First-principles data

1. Ba3HfZrSnO9 (P3m1, #156): r²SCAN softest optical mode frequency at q = 0 (negative if unstable) 94.01 1/cm, ⟨ε_∞⟩ 4.302, long-wavelength refractive index n_∞ averaged over polarisation directions 2.074, optical birefringence (extraordinary minus ordinary) -0.002
2. AlSn3Cu2 (Fmm2, #42), -3.6% [010] uniaxial strain: LDA softest optical mode frequency at q = 0 (negative if unstable) 71.68 1/cm
3. LuZrSbO6 (P312, #149): vdW-DF2 softest optical mode frequency at q = 0 (negative if unstable) 83.69 1/cm
4. ordered Ta0.5Nb0.5W3 (P4/mmm, #123): GGA-PBEsol softest optical mode frequency at q = 0 (negative if unstable) 130.3 1/cm
5. Zr2InN (R-3m): LDA softest optical mode frequency at q = 0 (negative if unstable) 92.53 1/cm
6. BaAlSb2O8 (P-3m1, #164): MACE-MPA-0 (machine-learned potential) softest optical mode frequency at q = 0 (negative if unstable) -96.24 1/cm
7. CoRh2Ni (I-4m2), on the lattice of CoRh2Pt: GGA-PBEsol softest optical mode frequency at q = 0 (negative if unstable) 133.2 1/cm
8. Ba2CuS3 (Immm, #71): HSE12 softest optical mode frequency at q = 0 (negative if unstable) 63.14 1/cm